Computed values

Calculations on interstitial O in amorphous In-Ga-Zn-O with an In:Ga:Zn atomic ratio of 1:1:4 (charge 0, as a peroxide ion, with O bonded to Zn at 2.00 Å, In at 2.23 Å, and O bonded to Zn at 1.97 Å, Zn at 1.98 Å) with r²SCAN (remark: a learned potential made the glass) yield a O-O bond length of 1.491 Å, a highest harmonic wavenumber of the defect's atoms, with the host held of 861 cm-1 and a mean Bader charge of that O of -0.71 e. Calculations on the molecular O2 interstitial defect in amorphous GaZnO (Ga/Zn = 5/1) (charge -2, as a peroxide ion, with O bonded to Ga at 1.95 Å, Ga at 2.21 Å, Ga at 2.23 Å, and O bonded to Zn at 1.93 Å, Zn at 2.01 Å) with r²SCAN (remark: a learned potential made the glass) yield a O-O bond length of 1.479 Å, a highest harmonic wavenumber of the defect's atoms, with the host held of 898 cm-1 and a mean Bader charge of that O of -0.72 e. Calculations on interstitial O in amorphous In-Ga-Zn oxide (In:Ga:Zn = 1:1:2) (charge 0, as a peroxide ion, with O bonded to Zn at 2.01 Å, In at 2.17 Å, and O bonded to Zn at 1.97 Å, In at 2.29 Å) with r²SCAN (remark: a learned potential made the glass) yield a O-O bond length of 1.485 Å, a highest harmonic wavenumber of the defect's atoms, with the host held of 863 cm-1 and a mean Bader charge of that O of -0.71 e. With r²SCAN, we obtain for the molecular O2 interstitial defect in amorphous InZnO (In/Zn = 1/5) (charge 0, as a triplet O2 molecule, with O bonded to Zn at 2.27 Å, and O bonded to Zn at 2.34 Å, Zn at 2.50 Å) (remark: a learned potential made the glass) a O-O bond length of 1.232 Å, a highest harmonic wavenumber of the defect's atoms, with the host held of 1370 cm-1 and a mean Bader charge of that O of -0.14 e. With r²SCAN, we obtain for O interstitial in amorphous In-Zn-O (In:Zn = 2:1) (charge 0, as a peroxide ion, with O bonded to In at 2.11 Å, In at 2.23 Å, and O bonded to Zn at 1.97 Å, In at 2.20 Å) (remark: a learned potential made the glass) a O-O bond length of 1.488 Å, a highest harmonic wavenumber of the defect's atoms, with the host held of 858 cm-1 and a mean Bader charge of that O of -0.70 e. Calculations on an interstitial O2 molecule in amorphous In-Ga oxide (In:Ga = 2:1) (charge -2, as a peroxide ion, with O bonded to In at 2.29 Å, and O bonded to Ga at 2.05 Å, Ga at 2.21 Å, In at 2.22 Å) with r²SCAN (remark: a learned potential made the glass; in a larger cell the conduction band may take its electrons) yield a O-O bond length of 1.484 Å, a highest harmonic wavenumber of the defect's atoms, with the host held of 838 cm-1 and a mean Bader charge of that O of -0.71 e. Calculations on the self-trapped-hole peroxide state (q = +2) in a-In-Ga-Zn-O with In:Ga:Zn = 3:1:2 (charge +2, as a peroxide ion, with O bonded to Zn at 1.95 Å, Zn at 2.11 Å, and O bonded to Ga at 1.87 Å, Zn at 2.10 Å) with r²SCAN (remark: a learned potential made the glass; the holes would rather be in the valence band) yield a O-O bond length of 1.504 Å, a highest harmonic wavenumber of the defect's atoms, with the host held of 811 cm-1 and a mean Bader charge of that O of -0.72 e. Calculations on an interstitial O2 molecule in amorphous In-Ga-Zn oxide (In:Ga:Zn = 1:4:1) (charge -1, as a superoxide ion, with O bonded to Ga at 2.09 Å, and O bonded to Ga at 1.99 Å) with r²SCAN (remark: a learned potential made the glass) yield a O-O bond length of 1.321 Å, a highest harmonic wavenumber of the defect's atoms, with the host held of 1187 cm-1 and a mean Bader charge of that O of -0.38 e. Calculations on interstitial O in amorphous In-Ga-Zn oxide (In:Ga:Zn = 2:1:2) (charge 0, as a peroxide ion, with O bonded to Ga at 2.05 Å, In at 2.24 Å, and O bonded to Ga at 1.91 Å, In at 2.21 Å) with r²SCAN (remark: a learned potential made the glass) yield a O-O bond length of 1.490 Å, a highest harmonic wavenumber of the defect's atoms, with the host held of 858 cm-1 and a mean Bader charge of that O of -0.71 e. Calculations on an interstitial O2 molecule in amorphous In-Ga-Zn oxide (In:Ga:Zn = 1:2:1) (charge -2, as a peroxide ion, with O bonded to Ga at 2.05 Å, In at 2.29 Å, and O bonded to Ga at 1.95 Å, Ga at 2.14 Å) with r²SCAN (remark: a learned potential made the glass) yield a O-O bond length of 1.472 Å, a highest harmonic wavenumber of the defect's atoms, with the host held of 879 cm-1 and a mean Bader charge of that O of -0.71 e. With r²SCAN, we obtain for interstitial O in amorphous In-Ga-Zn-O with an In:Ga:Zn atomic ratio of 3:2:1 (charge 0, as a peroxide ion, with O bonded to In at 2.12 Å, In at 2.18 Å, and O bonded to In at 2.19 Å, In at 2.25 Å) (remark: a learned potential made the glass) a O-O bond length of 1.470 Å, a highest harmonic wavenumber of the defect's atoms, with the host held of 902 cm-1 and a mean Bader charge of that O of -0.70 e. With r²SCAN, we obtain for interstitial O in amorphous Ga-Zn oxide (Ga:Zn = 2:1) (charge 0, as a peroxide ion, with O bonded to Ga at 1.86 Å, Ga at 1.92 Å, and O bonded to Ga at 2.04 Å, Zn at 2.11 Å) (remark: a learned potential made the glass) a O-O bond length of 1.480 Å, a highest harmonic wavenumber of the defect's atoms, with the host held of 863 cm-1 and a mean Bader charge of that O of -0.72 e. Calculations on interstitial O in amorphous In-Ga-Zn-O with an In:Ga:Zn atomic ratio of 2:1:1 (charge 0, as a peroxide ion, with O bonded to Zn at 2.09 Å, Zn at 2.13 Å, In at 2.36 Å, and O bonded to Ga at 1.95 Å, Zn at 2.08 Å, In at 2.36 Å) with r²SCAN (remark: a learned potential made the glass) yield a O-O bond length of 1.509 Å, a highest harmonic wavenumber of the defect's atoms, with the host held of 852 cm-1 and a mean Bader charge of that O of -0.72 e. With r²SCAN, we obtain for interstitial O in amorphous In-Ga-Zn-O with an In:Ga:Zn atomic ratio of 1:3:6 (charge 0, as a peroxide ion, with O bonded to Ga at 1.92 Å, Zn at 2.13 Å, Zn at 2.19 Å, and O bonded to Zn at 2.08 Å, Ga at 2.08 Å) (remark: a learned potential made the glass) a O-O bond length of 1.515 Å, a highest harmonic wavenumber of the defect's atoms, with the host held of 790 cm-1 and a mean Bader charge of that O of -0.73 e. Calculations on the self-trapped-hole peroxide state (q = +2) in a-In-Ga-Zn-O with In:Ga:Zn = 5:1:3 (charge +2, as a peroxide ion, with O bonded to Zn at 1.99 Å, In at 2.27 Å, In at 2.31 Å, and O bonded to Zn at 1.95 Å, In at 2.17 Å) with r²SCAN (remark: a learned potential made the glass; the holes would rather be in the valence band) yield a O-O bond length of 1.527 Å, a highest harmonic wavenumber of the defect's atoms, with the host held of 826 cm-1 and a mean Bader charge of that O of -0.72 e. With r²SCAN, we obtain for oxygen interstitial in a-Ga2O3 (charge 0, as a peroxide ion, with O bonded to Ga at 1.93 Å, Ga at 1.95 Å, and O bonded to Ga at 1.93 Å) (remark: a learned potential made the glass) a O-O bond length of 1.498 Å, a highest harmonic wavenumber of the defect's atoms, with the host held of 852 cm-1 and a mean Bader charge of that O of -0.71 e.